DFT results

Calculations on the reaction IrCp(CO)2* → Ir(cyclo[CCHCHCHCH])(CO)2* + H* on Ir(100) with RPBE//rev-vdW-DF2 (remark: it probably has a faster way to split) yield a transition-state energy referenced to the vapor-phase reactant of -1.79 eV.
With optB88-vdW//rev-vdW-DF2, we obtain for the formation of C2H5* and I* from CH3CH2I* on the Ru(0001) slab with EtCp preadsorbed at a surface density of 1.9 nm⁻² (surface cell area 1.59 nm²) (remark: the same calculation in rev-vdW-DF2 missed its lab check on clean surfaces' barriers; any barrier to entering the layer is left out; further bonds break past the saddle) a transition-state energy referenced to the vapor-phase reactant of -1.12 eV.
Calculations on the reaction MoH2Cp2* → MoHCp2* + H* on Mo(110) precovered with 11.4 H per nm² (surface cell area 1.75 nm²) with RPBE//rev-vdW-DF2 yield a transition-state energy referenced to the vapor-phase reactant of -1.08 eV and a ΔETS relative to the clean surface (gas-phase reference for both) of 1.11 eV.